Simulation summary

[vdW-DF-cx] monoclinic CaSnC4N4S4 (C2) (remark: doubtful: it includes the strain energy of another functional's geometry): E_f = -0.2 eV atom⁻¹
[PBEsol] orthorhombic In3As2Sb (Pmn21): E_f = -0.1 eV atom⁻¹
[r2SCAN+SOC] monoclinic CsRb2Au3Br6 (C2/m): E_f = -1.1 eV atom⁻¹
[LAK] Ag2LaCu (F-43m): E_f = -0.1 eV atom⁻¹
[PBEsol] tetragonal W4MoC4 (I4/m): E_f = 0.1 eV atom⁻¹
[PBEsol] trigonal CdHg2Se3 (P3m1): E_f = -0.3 eV atom⁻¹
[MACE-MPA-0 (machine-learned potential)] KCuS (P63/mmc): E_f = -0.7 eV atom⁻¹
[LDA] Ca2Sb2O7 (C2/m): E_f = -2.4 eV atom⁻¹